Relaxed structures from a DFT study of C on N's site next to C on N's site in BN (F-43m)

They can include metastable forms and reference structures, such as a clean host or a free molecule. Learned potentials proposed many of the starting structures, and made any amorphous part.

A periodic cell (B128C2N126, charge +1, net moment 1 μB), relaxed in HSE06:
256
Lattice="-7.1926 7.1926 7.1926 7.1926 -7.1926 7.1926 7.1926 7.1926 -7.1926" pbc="T T T"
N 8.092 6.29 -6.288
B 7.202 5.398 -5.383
B 5.396 7.194 -5.394
N 8.098 4.508 -4.475
N 6.294 6.291 -4.496
N 4.498 8.091 -4.497
B 7.193 3.603 -3.589
B 5.393 5.395 -3.597
B 3.598 7.191 -3.599
B 3.594 10.783 -3.593
N 4.483 2.696 -2.691
N 8.098 2.717 -2.685
N 6.291 4.496 -2.696
N 4.498 6.292 -2.701
N 2.701 8.088 -2.7
N 2.692 11.682 -2.689
B 3.587 1.797 -1.793
B 7.202 1.809 -1.795
B 10.799 1.805 -1.791
B 5.393 3.596 -1.797
B 8.995 3.609 -1.787
B 3.6 5.388 -1.804
B 7.195 5.397 -1.796
B 5.403 7.189 -1.805
B 3.606 8.985 -1.805
B 1.802 10.77 -1.794
N 0.898 0.896 -0.895
N 4.492 0.898 -0.898
N 8.092 0.904 -0.902
N 11.692 0.901 -0.895
N 2.695 2.695 -0.897
N 6.294 2.696 -0.901
N 9.894 2.701 -0.895
N 4.498 4.492 -0.901
N 8.093 4.5 -0.894
N 2.706 6.285 -0.907
N 6.297 6.292 -0.9
N 4.509 8.088 -0.909
N 2.709 9.881 -0.904
N 0.897 11.657 -0.867
B 0.001 0.001 0.005
B 3.594 -0.003 0.006
B 7.194 0.005 0.001
B 10.786 0.006 -0.002
B 1.798 1.797 0.003
B 5.396 1.799 0.001
B 8.994 1.803 0.002
B 0.003 3.596 0.001
B 3.598 3.593 -0.001
B 7.196 3.597 0.001
B 1.803 5.385 -0.012
B 5.403 5.388 -0.003
B 3.628 7.17 -0.022
B 1.834 8.946 -0.026
N 4.499 -0.896 0.901
N 8.091 -0.895 0.896
N 11.685 -0.898 0.898
N -0.897 0.898 0.901
N 2.698 0.898 0.901
N 6.295 0.901 0.898
N 9.891 0.901 0.898
N 0.9 2.697 0.9
N 4.498 2.696 0.898
N 8.093 2.697 0.9
N -0.898 4.498 0.901
N 2.701 4.492 0.896
N 6.297 4.491 0.899
N 9.888 4.494 0.902
N 0.905 6.282 0.88
N 4.509 6.284 0.895
N 8.091 6.293 0.902
N 2.757 8.068 0.876
N -0.903 11.678 0.909
C 1.021 9.729 1.061
B 3.606 -1.791 1.805
B 7.194 -1.795 1.798
B 10.779 -1.794 1.797
B 1.801 0.002 1.803
B 5.398 0.003 1.8
B 8.991 0.003 1.798
B 0.002 1.799 1.799
B 3.599 1.799 1.799
B 7.195 1.799 1.799
B 10.791 1.799 1.799
B -1.797 3.596 1.799
B 1.801 3.595 1.794
B 5.398 3.594 1.797
B 8.991 3.594 1.8
B 0.01 5.392 1.788
B 3.606 5.388 1.792
B 7.194 5.392 1.799
B 1.834 7.167 1.754
B 5.402 7.19 1.797
B -0.17 8.991 1.799
B 3.624 8.991 1.799
B 1.834 10.815 1.843
C 1.021 8.252 2.537
N 4.509 -2.687 2.702
N 8.091 -2.696 2.696
N 11.675 -2.691 2.696
N 2.701 -0.895 2.702
N 6.297 -0.894 2.698
N 9.888 -0.897 2.695
N 0.9 0.9 2.697
N 4.498 0.901 2.699
N 8.093 0.9 2.697
N -0.897 2.699 2.696
N 2.698 2.699 2.696
N 6.295 2.696 2.699
N 9.891 2.696 2.699
N -2.7 4.495 2.699
N 0.899 4.499 2.693
N 4.499 4.493 2.696
N 8.091 4.492 2.701
N -0.903 6.304 2.688
N 2.709 6.288 2.689
N 6.296 6.291 2.699
N 4.506 8.091 2.699
N -0.947 9.905 2.713
N 2.757 9.914 2.721
B 3.628 -3.573 3.62
B 7.194 -3.595 3.598
B 10.778 -3.595 3.597
B 1.803 -1.788 3.609
B 5.403 -1.791 3.6
B 8.989 -1.8 3.593
B 0.003 0.001 3.597
B 3.598 0.004 3.599
B 7.196 0 3.596
B -1.795 1.797 3.594
B 1.798 1.8 3.595
B 5.396 1.798 3.596
B 8.994 1.794 3.595
B 0.001 3.596 3.592
B 3.593 3.6 3.591
B 7.194 3.592 3.596
B -1.817 5.38 3.605
B 1.802 5.399 3.578
B 5.393 5.396 3.593
B 8.987 5.388 3.601
B 3.599 7.198 3.592
B 7.19 7.191 3.599
B -1.833 8.996 3.604
B 1.834 9.036 3.623
B -0.111 7.129 3.661
N 4.509 -4.491 4.506
N 8.091 -4.497 4.497
N 2.706 -2.688 4.505
N 6.297 -2.695 4.498
N 9.888 -2.699 4.493
N 0.901 -0.894 4.501
N 4.498 -0.895 4.498
N 8.093 -0.903 4.491
N -0.895 0.899 4.492
N 2.695 0.902 4.494
N 6.294 0.901 4.499
N -2.693 2.696 4.493
N 0.898 2.701 4.492
N 4.492 2.699 4.495
N 8.092 2.693 4.499
N -0.901 4.5 4.493
N 2.692 4.503 4.49
N 6.292 4.492 4.5
N -2.703 6.292 4.498
N 0.897 6.326 4.464
N 4.496 6.295 4.494
N 8.089 6.285 4.505
N -0.903 8.102 4.486
N 2.709 8.101 4.502
B 7.194 -5.395 5.398
B 5.403 -3.592 5.402
B 8.989 -3.599 5.393
B 3.6 -1.791 5.401
B 7.195 -1.8 5.393
B 1.797 0.004 5.397
B 5.393 0.001 5.395
B 8.995 -0.012 5.385
B 0.001 1.799 5.392
B 3.587 1.8 5.391
B 7.202 1.788 5.392
B -1.8 3.592 5.397
B 1.794 3.601 5.388
B 5.375 3.605 5.38
B -3.604 5.387 5.402
B -0.013 5.391 5.399
B 3.589 5.402 5.388
B 7.179 5.399 5.391
B -5.399 7.189 5.402
B -1.817 7.185 5.41
B 1.802 7.212 5.391
B 5.393 7.197 5.393
N 6.297 -4.495 6.298
N 4.498 -2.695 6.298
N 8.093 -2.702 6.289
N 2.695 -0.896 6.297
N 6.291 -0.899 6.293
N 0.898 0.902 6.293
N 4.483 0.901 6.288
N 8.098 0.88 6.282
N -0.897 2.699 6.291
N 2.69 2.702 6.29
N 6.289 2.688 6.304
N -2.697 4.494 6.296
N 0.896 4.505 6.285
N 4.49 4.498 6.292
N -4.501 6.286 6.3
N -0.901 6.297 6.29
N 2.692 6.3 6.287
N 6.292 6.29 6.297
B 7.081 3.661 7.128
B 5.398 -5.393 7.196
B 3.598 -3.594 7.197
B 1.797 -1.796 7.197
B 5.393 -1.798 7.194
B 0.001 0 7.192
B 3.585 0 7.193
B 7.193 -0.006 7.187
B -1.791 1.797 7.19
B 1.792 1.8 7.191
B 5.36 1.794 7.186
B -3.594 3.592 7.198
B -0.002 3.599 7.191
B 3.582 3.6 7.19
B -5.391 5.391 7.212
B -1.8 5.393 7.197
B 1.794 5.402 7.189
B 5.375 5.41 7.185
N 4.498 -4.494 8.094
N 4.483 -0.905 8.094
N -0.896 0.899 8.091
N 2.69 0.9 8.092
N 6.245 0.884 8.077
N -2.687 2.699 8.091
N 0.896 2.7 8.09
N 4.479 2.7 8.09
N -4.484 4.502 8.101
N -0.897 4.499 8.091
N 2.69 4.5 8.088
B 3.587 -1.802 8.993
B 1.792 -0.002 8.993
B 5.36 -0.007 8.986
B -0.001 1.799 8.991
B 3.579 1.798 8.991
B -1.791 3.6 8.993
B 1.792 3.599 8.989
B 5.36 3.604 8.996
N 2.69 -0.903 9.895
N 0.896 0.897 9.893
N 4.479 0.897 9.893
N -0.896 2.699 9.891
N 2.69 2.697 9.89
B 3.582 -0.003 10.793
B -1.791 1.8 10.793
B 1.792 1.797 10.791
N -0.897 0.898 11.692
N 2.69 0.895 11.693

A periodic cell (B128C2N126), relaxed in HSE06:
256
Lattice="-7.1926 7.1926 7.1926 7.1926 -7.1926 7.1926 7.1926 7.1926 -7.1926" pbc="T T T"
B 7.194 7.187 -7.185
N 8.091 6.285 -6.286
B 7.198 5.387 -5.382
B 5.394 7.192 -5.393
N 8.097 4.502 -4.475
N 6.292 6.29 -4.495
N 4.496 8.092 -4.496
B 7.192 3.601 -3.592
B 5.39 5.396 -3.595
B 3.597 7.193 -3.597
B 3.594 10.785 -3.593
N 4.474 2.7 -2.688
N 8.097 2.717 -2.691
N 6.288 4.496 -2.697
N 4.497 6.293 -2.7
N 2.701 8.09 -2.698
N 2.693 11.681 -2.687
B 3.584 1.798 -1.791
B 7.198 1.81 -1.806
B 10.8 1.803 -1.796
B 5.39 3.597 -1.797
B 8.994 3.605 -1.795
B 3.598 5.392 -1.8
B 7.193 5.395 -1.798
B 1.801 7.184 -1.8
B 5.404 7.192 -1.805
B 3.607 8.987 -1.8
B 1.801 10.768 -1.781
N 0.898 0.894 -0.892
N 4.49 0.899 -0.898
N 8.091 0.906 -0.908
N 11.693 0.899 -0.895
N 2.692 2.696 -0.895
N 6.292 2.698 -0.902
N 9.894 2.7 -0.898
N 4.497 4.493 -0.899
N 8.092 4.498 -0.896
N 2.708 6.287 -0.906
N 6.299 6.291 -0.901
N 0.905 8.072 -0.905
N 4.518 8.088 -0.912
N 2.713 9.878 -0.899
N 0.897 11.645 -0.856
B 3.594 -0.003 0.004
B 7.194 0.007 -0.006
B 10.787 0.004 -0.003
B 1.796 1.797 0.005
B 5.394 1.799 -0.001
B 8.992 1.802 -0.003
B 0.002 3.597 0.002
B 3.597 3.596 0.001
B 7.195 3.595 -0.001
B 1.801 5.392 -0.008
B 5.404 5.388 -0.001
B 8.987 5.393 0.001
B 3.636 7.178 -0.014
B 1.841 8.94 0.004
B 1.801 12.57 0.021
N 4.501 -0.895 0.899
N 8.091 -0.892 0.894
N 11.682 -0.898 0.899
N -0.898 0.897 0.902
N 2.697 0.897 0.901
N 6.295 0.902 0.897
N 9.889 0.901 0.897
N 0.9 2.698 0.901
N 4.496 2.696 0.899
N 8.092 2.696 0.899
N -0.9 4.499 0.899
N 2.701 4.495 0.897
N 6.299 4.489 0.9
N 9.885 4.491 0.901
N 0.905 6.288 0.88
N 4.518 6.28 0.895
N 8.09 6.291 0.901
N 2.777 8.058 0.866
N -0.915 11.678 0.914
C 0.994 9.75 1.04
B 1.841 7.196 1.748
B 3.607 -1.796 1.803
B 7.194 -1.792 1.796
B 10.776 -1.791 1.798
B 1.8 -0.003 1.802
B 5.398 0.003 1.798
B 8.989 0.005 1.797
B 0.001 1.798 1.798
B 3.597 1.798 1.798
B 7.194 1.798 1.798
B 10.789 1.798 1.798
B -1.798 3.598 1.798
B 1.8 3.6 1.795
B 5.398 3.593 1.799
B 8.989 3.592 1.8
B 0.005 5.403 1.787
B 3.607 5.393 1.794
B 7.194 5.389 1.801
B 5.405 7.188 1.799
B -0.21 8.992 1.797
B 3.626 8.991 1.798
B 1.841 10.786 1.849
C 0.994 8.231 2.559
N 4.518 -2.684 2.702
N 8.09 -2.694 2.695
N 11.667 -2.688 2.7
N 2.701 -0.898 2.7
N 6.299 -0.892 2.697
N 9.885 -0.895 2.696
N 0.9 0.899 2.696
N 4.496 0.901 2.698
N 8.092 0.901 2.698
N -0.898 2.7 2.695
N 2.697 2.7 2.696
N 6.295 2.695 2.7
N 9.889 2.695 2.7
N 0.899 4.504 2.691
N 4.501 4.492 2.698
N 8.091 4.489 2.703
N -0.915 6.304 2.683
N 2.713 6.293 2.686
N 6.299 6.287 2.702
N 4.513 8.089 2.7
N -0.964 9.906 2.713
N 2.777 9.923 2.731
B 3.636 -3.581 3.611
B 7.194 -3.595 3.598
B 10.773 -3.593 3.6
B 1.802 -1.795 3.605
B 5.404 -1.791 3.598
B 8.987 -1.797 3.595
B 0.002 -0.001 3.595
B 3.597 0.001 3.596
B 7.195 0.002 3.598
B -1.795 1.799 3.593
B 1.796 1.8 3.592
B 5.394 1.798 3.598
B 8.993 1.795 3.6
B 0.001 3.603 3.589
B 3.594 3.6 3.593
B 7.194 3.589 3.603
B -1.809 5.394 3.594
B 1.801 5.412 3.576
B 5.396 5.392 3.599
B 8.986 5.385 3.605
B -0.071 7.215 3.575
B 3.602 7.198 3.591
B 7.193 7.185 3.604
B -1.841 8.998 3.609
B 1.841 9.042 3.593
N 4.518 -4.491 4.509
N 8.09 -4.497 4.498
N 2.708 -2.69 4.503
N 6.299 -2.694 4.498
N 9.884 -2.697 4.496
N 0.9 -0.896 4.498
N 4.497 -0.896 4.496
N 8.092 -0.901 4.493
N -0.894 0.9 4.489
N 2.692 0.901 4.492
N 6.292 0.899 4.499
N -2.692 2.698 4.492
N 0.898 2.703 4.489
N 4.49 2.698 4.495
N 8.091 2.69 4.504
N -0.899 4.505 4.487
N 2.693 4.506 4.488
N 6.293 4.487 4.505
N -2.704 6.294 4.496
N 0.897 6.337 4.453
N 4.499 6.293 4.496
N 8.09 6.278 4.511
N -0.915 8.107 4.485
N 2.713 8.104 4.496
B 7.194 -5.397 5.401
B 5.404 -3.595 5.402
B 8.987 -3.597 5.396
B 3.598 -1.795 5.397
B 7.193 -1.798 5.395
B 1.794 0.001 5.394
B 5.39 0 5.394
B 0.002 1.801 5.389
B 3.584 1.799 5.388
B 7.198 1.787 5.403
B -1.796 3.599 5.392
B 1.794 3.605 5.385
B 5.383 3.594 5.394
B -3.601 5.389 5.4
B -0.006 5.411 5.378
B 3.592 5.4 5.389
B 7.186 5.379 5.411
B -5.399 7.184 5.405
B -1.809 7.196 5.396
B 1.801 7.214 5.377
B 5.396 7.19 5.398
N 6.299 -4.496 6.3
N 4.497 -2.696 6.297
N 8.092 -2.7 6.291
N 2.691 -0.899 6.294
N 6.288 -0.899 6.294
N 0.897 0.901 6.291
N 4.474 0.897 6.285
N -0.894 2.702 6.287
N 2.687 2.703 6.288
N 6.277 2.682 6.305
N -2.694 4.496 6.293
N 0.897 4.511 6.279
N 4.488 4.496 6.294
N -4.5 6.284 6.301
N -0.899 6.302 6.284
N 2.693 6.301 6.284
N 6.293 6.284 6.302
B 5.398 -5.395 7.196
B 3.597 -3.596 7.194
B 5.39 -1.799 7.192
B 0.001 -0.001 7.191
B 3.58 -0.003 7.19
B 7.192 -0.004 7.189
B -1.788 1.799 7.188
B 1.791 1.801 7.189
B 5.351 1.791 7.18
B -3.591 3.591 7.198
B 0 3.604 7.185
B 3.58 3.601 7.189
B 7.121 3.576 7.214
B -1.796 5.398 7.19
B 1.794 5.405 7.184
B 5.383 5.396 7.196
N 4.496 -4.495 8.093
N 4.474 -0.907 8.09
N -0.893 0.898 8.091
N 2.685 0.898 8.091
N 6.229 0.884 8.077
N -2.679 2.7 8.09
N 0.896 2.702 8.088
N 4.47 2.7 8.09
N -4.479 4.496 8.104
N -0.894 4.502 8.087
N 2.687 4.502 8.087
B 3.584 -1.805 8.992
B 1.791 -0.004 8.994
B 5.351 -0.012 8.984
B 0 1.798 8.991
B 3.575 1.798 8.991
B -1.788 3.602 8.991
B 1.791 3.6 8.989
B 5.351 3.609 8.998
N 4.49 -2.698 9.891
N 2.687 -0.905 9.895
N 0.896 0.895 9.895
N 4.47 0.897 9.892
N -0.893 2.699 9.891
N 2.685 2.698 9.891
B 3.58 -0.004 10.793
B -1.788 1.798 10.794
B 1.791 1.796 10.793
N -0.894 0.894 11.695
N 2.687 0.894 11.695

A periodic cell (B128C2N126, charge -1, net moment 1 μB), relaxed in HSE06:
256
Lattice="-7.1926 7.1926 7.1926 7.1926 -7.1926 7.1926 7.1926 7.1926 -7.1926" pbc="T T T"
B 7.194 7.187 -7.188
N 8.092 6.29 -6.29
B 5.394 7.192 -5.392
N 8.094 4.507 -4.478
N 6.291 6.294 -4.493
N 4.495 8.093 -4.496
B 5.391 5.396 -3.594
B 8.988 5.394 -3.592
B 3.595 7.194 -3.595
B 3.595 10.788 -3.596
N 4.482 2.701 -2.69
N 8.094 2.714 -2.685
N 6.288 4.498 -2.694
N 4.495 6.295 -2.697
N 2.699 8.091 -2.699
B 3.59 1.8 -1.794
B 10.795 1.796 -1.796
B 5.391 3.598 -1.797
B 8.988 3.6 -1.798
B 3.595 5.396 -1.797
B 7.191 5.395 -1.797
B 5.397 7.194 -1.8
B 3.602 8.993 -1.8
B 1.801 10.782 -1.787
N 0.899 0.897 -0.896
N 4.49 0.901 -0.896
N 8.092 0.902 -0.903
N 11.694 0.898 -0.893
N 2.693 2.697 -0.896
N 6.291 2.699 -0.898
N 9.892 2.698 -0.897
N 4.495 4.495 -0.897
N 8.091 4.499 -0.895
N 2.702 6.289 -0.903
N 6.295 6.294 -0.899
N 4.508 8.091 -0.907
N 2.716 9.887 -0.912
N 0.9 11.681 -0.892
B 3.595 0 0.001
B 7.194 0.004 -0.005
B 10.788 0.001 0
B 1.797 1.798 0.003
B 5.394 1.8 -0.001
B 8.99 1.799 -0.004
B 0 3.597 0
B 3.595 3.598 0.002
B 7.192 3.596 0
B 10.787 3.595 -0.001
B 1.796 5.395 -0.003
B 5.397 5.393 0.002
B 8.987 5.394 0.001
B 0.001 7.194 0.002
B 3.612 7.19 -0.003
B 1.817 8.973 0.003
B 1.801 12.577 0.008
N 4.501 -0.893 0.898
N 8.091 -0.896 0.897
N 11.683 -0.896 0.901
N -0.898 0.898 0.902
N 2.696 0.899 0.901
N 6.295 0.902 0.898
N 9.889 0.9 0.899
N 0.899 2.698 0.9
N 4.495 2.697 0.9
N 8.091 2.697 0.899
N 2.699 4.494 0.899
N 6.296 4.493 0.901
N 9.886 4.493 0.9
N 0.901 6.282 0.883
N 4.508 6.286 0.898
N 8.09 6.293 0.901
N 2.743 8.072 0.879
C 0.942 9.865 0.924
B 3.602 -1.796 1.796
B 7.193 -1.796 1.796
B 10.783 -1.794 1.8
B 1.798 -0.004 1.799
B 5.396 0.003 1.796
B 8.989 0.002 1.798
B 0.001 1.798 1.798
B 3.595 1.798 1.798
B 7.193 1.798 1.798
B 10.788 1.798 1.798
B 1.798 3.6 1.798
B 5.396 3.594 1.801
B 8.989 3.594 1.799
B 0.002 5.404 1.792
B 3.602 5.392 1.801
B 7.193 5.392 1.801
B 1.817 7.196 1.781
B 5.396 7.191 1.8
B -0.097 8.991 1.798
B 3.599 8.991 1.798
B 1.817 10.786 1.816
B 0.002 12.578 1.805
N 4.508 -2.689 2.699
N 8.09 -2.697 2.696
N 11.674 -2.69 2.701
N 2.699 -0.897 2.698
N 6.296 -0.896 2.696
N 9.886 -0.896 2.697
N 0.899 0.899 2.697
N 4.495 0.9 2.697
N 8.091 0.9 2.698
N -0.898 2.699 2.695
N 2.696 2.698 2.696
N 6.295 2.695 2.699
N 9.889 2.696 2.698
N 0.899 4.499 2.694
N 4.501 4.49 2.699
N 8.091 4.493 2.7
N -0.917 6.289 2.691
N 2.716 6.281 2.695
N 6.296 6.291 2.7
C 0.942 8.116 2.673
N 4.504 8.089 2.7
N -0.939 9.902 2.71
N 2.743 9.91 2.718
B 3.612 -3.593 3.599
B 7.191 -3.596 3.596
B 10.782 -3.593 3.6
B 5.397 -1.796 3.595
B 8.987 -1.798 3.596
B 0 -0.001 3.597
B 3.595 -0.001 3.595
B 7.192 0 3.597
B -1.796 1.8 3.594
B 1.796 1.799 3.594
B 5.394 1.796 3.598
B 8.991 1.797 3.601
B 0.001 3.602 3.593
B 3.595 3.597 3.596
B 7.194 3.592 3.602
B -1.803 5.395 3.591
B 1.801 5.405 3.589
B 5.396 5.391 3.6
B 8.99 5.391 3.6
B -0.03 7.21 3.58
B 3.597 7.193 3.596
B 7.193 7.189 3.6
B -1.815 8.996 3.604
B 1.817 9.009 3.593
B 0.001 10.788 3.595
N 4.508 -4.494 4.504
N 8.09 -4.497 4.496
N 2.702 -2.693 4.5
N 6.295 -2.697 4.496
N 9.885 -2.697 4.496
N 0.898 -0.895 4.5
N 4.494 -0.899 4.494
N 8.091 -0.903 4.492
N -0.897 0.901 4.493
N 2.693 0.899 4.493
N 6.291 0.897 4.495
N -2.691 2.699 4.49
N 0.899 2.7 4.493
N 4.49 2.696 4.493
N 8.092 2.694 4.499
N -4.496 4.495 4.496
N -0.898 4.499 4.491
N 2.697 4.496 4.495
N 6.294 4.491 4.499
N -2.701 6.295 4.495
N 0.9 6.301 4.489
N 4.5 6.291 4.499
N 8.092 6.29 4.499
N -0.917 8.098 4.501
N 2.716 8.095 4.509
B 7.193 -5.397 5.397
B 5.397 -3.598 5.397
B 8.987 -3.596 5.395
B 3.594 -1.799 5.394
B 7.191 -1.798 5.394
B 1.795 0 5.394
B 5.391 -0.002 5.394
B 8.988 -0.003 5.395
B 0 1.801 5.392
B 3.59 1.797 5.391
B 7.194 1.792 5.404
B -1.796 3.6 5.391
B 1.797 3.6 5.392
B 5.39 3.591 5.395
B -3.597 5.394 5.395
B 0.001 5.403 5.387
B 3.596 5.395 5.395
B 7.194 5.387 5.403
B -5.395 7.19 5.398
B -1.803 7.198 5.394
B 1.801 7.2 5.384
B 5.396 7.189 5.398
B 0.002 8.997 5.386
N 6.296 -4.497 6.297
N 4.494 -2.699 6.294
N 8.091 -2.701 6.29
N 2.693 -0.899 6.294
N 6.288 -0.902 6.291
N 0.897 0.901 6.294
N 4.482 0.896 6.287
N 8.094 0.882 6.282
N -0.896 2.7 6.291
N 2.693 2.698 6.292
N 6.276 2.691 6.289
N -2.693 4.499 6.291
N 0.899 4.499 6.29
N 4.492 4.495 6.295
N -4.496 6.293 6.295
N -0.898 6.298 6.29
N 2.697 6.295 6.293
N 6.294 6.29 6.298
B 5.396 -5.396 7.195
B 5.391 -1.799 7.191
B -0.001 0 7.193
B 3.589 -0.003 7.19
B -1.797 1.8 7.191
B 1.795 1.799 7.192
B 5.377 1.793 7.186
B -3.596 3.596 7.193
B 0 3.6 7.19
B 3.592 3.597 7.193
B 7.163 3.58 7.21
B -1.796 5.398 7.189
B 1.797 5.398 7.19
B 5.39 5.394 7.199
N 4.495 -4.496 8.093
N 6.291 -2.698 8.09
N 4.482 -0.906 8.089
N -0.897 0.899 8.092
N 2.691 0.899 8.091
N 6.254 0.887 8.08
N -2.689 2.7 8.09
N 0.898 2.699 8.091
N 4.483 2.698 8.091
N -4.476 4.509 8.095
N -0.896 4.499 8.089
N 2.693 4.498 8.091
N 6.276 4.5 8.099
B 5.394 -3.595 8.989
B 3.59 -1.802 8.99
B 1.795 -0.001 8.992
B 5.377 -0.007 8.986
B -0.001 1.798 8.991
B 3.59 1.798 8.991
B -1.797 3.598 8.989
B 1.795 3.598 8.99
B 5.377 3.604 8.997
N 4.49 -2.7 9.888
N 2.693 -0.901 9.891
N 0.898 0.898 9.891
N 4.483 0.898 9.891
N -0.897 2.697 9.89
N 2.691 2.698 9.891
B 3.592 0 10.79
B -1.797 1.796 10.791
B 1.795 1.797 10.79
N -0.896 0.896 11.691
N 2.693 0.899 11.69
